First-principles data

silicon carbide [P6_3mc], 6H, (0001)[2-1-10] shear, all other stress components relaxed
functional: DFT-r2SCAN
remark: on a coarse k-mesh that may miss the band edges
energy gap E_g at the strain of maximum r2SCAN stress: 0.28 eV

barium fluoride [Fm-3m], cubic fluorite phase, [110] tensile loading, zero lateral and shear stresses
functional: DFT-r2SCAN
remark: on a k-mesh that may miss the band edges; past the first instability in r2SCAN
computed energy gap E_g at tensile strain ε = 32.5%: 6.20 eV

bismuth oxyselenide [I4/mmm], (001) cleavage, anti-ThCr2Si2-type structure, cut between atomic planes 1.81 Å apart, with Se outermost on one side and Bi on the other
functional: DFT-r2SCAN
remark: on a k-mesh that may miss the band edges
computed E_g (rigid opening δ = 1.05 Å): 0.00 eV
computed E_g (rigid opening δ = 1.4 Å): 0.00 eV
computed E_g (rigid opening δ = 1.9 Å): 0.00 eV
computed E_g (rigid opening δ = 2.6 Å): 0.00 eV
computed E_g (rigid opening δ = 3.6 Å): 0.00 eV

GaAs [F-43m], ordered alloy with Sb on 1 of 8 As sites, neutral Ga8As7Sb cell of symmetry F-43m, in tension along [111], other stresses relaxed
functional: DFT-r2SCAN
remark: on a k-mesh that may miss the band edges
computed bandgap between the highest occupied and lowest unoccupied states when strained 0% in tension (zero if the guest species contributes free carriers): 0.50 eV
computed bandgap between the highest occupied and lowest unoccupied states when strained 1% in tension (zero if the guest species contributes free carriers): 0.43 eV
computed bandgap between the highest occupied and lowest unoccupied states when strained 2.5% in tension (zero if the guest species contributes free carriers): 0.30 eV
computed bandgap between the highest occupied and lowest unoccupied states when strained 5% in tension (zero if the guest species contributes free carriers): 0.09 eV
computed bandgap between the highest occupied and lowest unoccupied states when strained 7.5% in tension (zero if the guest species contributes free carriers): 0.00 eV
computed bandgap between the highest occupied and lowest unoccupied states when strained 10% in tension (zero if the guest species contributes free carriers): 0.00 eV

GeTe [R3m], polar rhombohedral structure, in compression along [2-1-10], other stresses relaxed
functional: HSE06 on r2SCAN geometries
remark: past the first instability in r2SCAN; on a coarse k-mesh that may miss the band edges
energy gap E_g at the strain of maximum r2SCAN stress: 0.00 eV

SiO2 [P42/mnm], rutile-type structure, in tension along [001], other stresses relaxed
functional: HSE06 on r2SCAN geometries
remark: past the first instability in r2SCAN; on a coarse k-mesh that may miss the band edges
energy gap E_g at the strain of maximum r2SCAN stress: 4.99 eV

alumina [R-3c], brittle cleavage along a (01-12) sheet of Sc solutes occupying Al lattice sites, corundum-type structure, 2.05 Sc per nm² or 1 per 2 primitive cells of the plane, neutral cell, cut between atomic planes 1.35 Å apart, with O outermost on both sides, with Sc in the crystal before cleaving
functional: DFT-r2SCAN
remark: on a k-mesh that may miss the band edges
computed energy gap E_g with any defect-induced states included: 6.35 eV

AlN [P63mc], ordered alloy with Y on 1 of 4 Al sites, wurtzite structure, neutral Al3YN4 cell of symmetry P3m1, Y fills whole (0001) planes, in shear on (10-10) along [-12-10], other stresses relaxed
functional: HSE06 on r2SCAN geometries
remark: the cell distorts with no load, and only one orientation of that was followed; a plane has slipped, so the cell is no longer wurtzite; on a coarse k-mesh that may miss the band edges
band gap at the r2SCAN peak stress (highest occupied to lowest unoccupied level, zero if the solute adds carriers): 2.88 eV

InN [P63mc], wurtzite structure, in tension along [2-1-10], other stresses relaxed
functional: DFT-r2SCAN
remark: on a coarse k-mesh that may miss the band edges
energy gap E_g at the strain of maximum r2SCAN stress: 0.00 eV

zinc oxide [P6_3mc], wurtzite, [0001] tension under constant 2 GPa hydrostatic tensile stress, other stress components relaxed, stress and strain relative to the hydrostatic state
functional: HSE06 on r2SCAN geometries
remark: on a coarse k-mesh that may miss the band edges
energy gap E_g at the strain of maximum r2SCAN stress: 1.74 eV

indium arsenide [F-43m], under (001)[100] shear, all other stress components relaxed
functional: DFT-r2SCAN
remark: on a k-mesh that may miss the band edges
computed band-gap energy under 0% shear deformation: 0.00 eV
computed band-gap energy under 1.4% shear deformation: 0.00 eV
computed band-gap energy under 3.5% shear deformation: 0.00 eV
computed band-gap energy under 7% shear deformation: 0.00 eV
computed band-gap energy under 10.5% shear deformation: 0.00 eV
computed band-gap energy under 14% shear deformation: 0.00 eV

gallium antimonide [F-43m], under (001)[100] shear, all other stress components relaxed
functional: HSE06 on r2SCAN geometries
remark: on a coarse k-mesh that may miss the band edges
energy gap E_g at the strain of maximum r2SCAN stress: 0.00 eV